DFT results

reaction Rh(CH₃C(O)CHC(CH₂)O)(acac)2* → Rh(acac)2* + CH₃C(O)CHC(CH₂)O* on Rh(100), acac: acetylacetonate
functional: RPBE//rev-vdW-DF2
remark: close to its periodic image, so may depend on the cell's size; the barrier may be too low, as DFT didn't follow the whole path
activation barrier from the adsorbed reactant: 1.12 eV

the reaction CH3CH(CH3)OH* → CH3CH(CH3)O* + H* on Mo(110) precovered with 2.9 (CH3)3CN per nm², 1.75 nm² cell
functional: rev-vdW-DF2
remark: this method missed its lab check on clean surfaces' barriers
activation barrier from the adsorbed reactant: 0.19 eV

reaction Cu(P(CH3)3)(Cp)* → Cu(cyclo[CCHCHCHCH])(P(CH3)3)* + H* on Al/Cu-terminated θ-CuAl2(101)
functional: optB88-vdW//rev-vdW-DF2
remark: the same calculation in rev-vdW-DF2 missed its lab check; a bond is so stretched that an adsorbate may be little more than its pieces
activation barrier from the adsorbed reactant: 1.25 eV

AlHBr₂* → AlHBr* + Br* on the Al-terminated D0₂₃ ZrAl₃(110) surface
functional: rev-vdW-DF2
remark: this method missed its lab check
activation barrier from the adsorbed reactant: 0.24 eV
energy of the transition state relative to the gas-phase reactant: -2.10 eV

Cl loss from adsorbed AlCl₃ to give AlCl₂* and Cl* on the Al/Ni termination of NiAl(110) after preadsorption of 3.2 PF₃/nm², in-plane cell area 0.94 nm²
functional: rev-vdW-DF2
remark: this method missed its lab check on clean surfaces' barriers
activation barrier from the adsorbed reactant: 0.29 eV
energy of the transition state relative to the gas-phase reactant: -1.04 eV
energy of the transition state less that on the clean surface, both relative to the gas: 0.30 eV

reaction Co(CH3N(CH2)CH2CH2N(CH3)CH3)* → Co* + CH3N(CH2)CH2CH2N(CH3)CH3* on Al/Co-terminated CoAl(110) precovered with 4.4 AlCl per nm², in-plane cell area 0.91 nm²
functional: RPBE//rev-vdW-DF2
remark: a lower path may have been missed; DFT didn't follow the whole path
activation barrier from the adsorbed reactant: 1.39 eV
reverse activation barrier from the separately adsorbed products: 1.33 eV

the reaction Ru(cymene)(chd)* → Ru(cyclo[CH2CHCHCHCHCH])(cymene)* + H* on Ru(10-15) precovered with 0.6 cymene per nm², 1.69 nm² cell, chd: 1,3-cyclohexadiene, cymene: p-cymene
functional: r2SCAN+rVV10//rev-vdW-DF2
remark: the same calculation in rev-vdW-DF2 missed its lab check on clean surfaces' barriers; an adsorbate's ring lies on the surface, and has nearly left its metal; it may split as it lands; the barrier may be far too high, as the path may not begin at the reactant's lowest pose; the layer rearranges into a higher form than its reference, and a lower one may exist; the search may have missed a lower arrangement of the layer
activation barrier from the adsorbed reactant: 0.57 eV

dissociation of adsorbed Ni(CO)₄ into adsorbed Ni(CO)₃ and CO on the Ni/Si-terminated NiSi(111) surface bearing 2.6 N(CH₃)₂ per nm², in-plane cell area 1.16 nm²
functional: optB88-vdW//rev-vdW-DF2
remark: the same calculation in rev-vdW-DF2 missed its lab check on clean surfaces' barriers; the layer rearranges into a higher form than its reference, and a lower one may exist
activation barrier from the adsorbed reactant: 0.40 eV

dissociation of adsorbed CH₃CH₂OH into adsorbed CH₂CH₂OH and H on Cl-precovered Ir(111) (7.8 Cl atoms per nm²), in-plane cell area 1.03 nm²
functional: optB88-vdW//rev-vdW-DF2
remark: the same calculation in rev-vdW-DF2 missed its lab check on clean surfaces' barriers; the layer rearranges into a higher form than its reference, and a lower one may exist; the barrier may be too high, as the path starts above the reactants' lowest state; the search may have missed a lower arrangement of the layer
activation barrier from the adsorbed reactant: 1.49 eV
reverse activation barrier from the separately adsorbed products: 0.53 eV

surface dissociation step SiCl₃F* + * → SiCl₃* + F* on Si/Ti-terminated Ti₅Si₃(0001)
functional: r2SCAN+rVV10//rev-vdW-DF2
remark: the same calculation in rev-vdW-DF2 missed its lab check; run without spin, with rev-vdW-DF2's change with spin added; the program warned about an electronic state; the barrier may be too low, as DFT didn't follow the whole path
activation barrier from the adsorbed reactant: 0.41 eV
energy of the transition state relative to the gas-phase reactant: -1.99 eV

reaction Co(tmeda)Cl2* → CoCl2* + tmeda* on Co/Si-terminated CoSi(100) precovered with 14.1 Si per nm², 1.56 nm² cell, tmeda: tetramethylethylenediamine
functional: rev-vdW-DF2
remark: this method missed its lab check on clean surfaces' barriers; the surface itself rearranges; an adsorbed state may be short-lived; a lower path, on which other bonds change too, may exist; only an estimate, as no saddle converged; further bonds break past the saddle
activation barrier from the adsorbed reactant: 0.85 eV

the reaction MoOBr* → MoO* + Br* on Mo/Si-terminated tetragonal MoSi2(110)
functional: RPBE//rev-vdW-DF2
activation barrier from the adsorbed reactant: 1.78 eV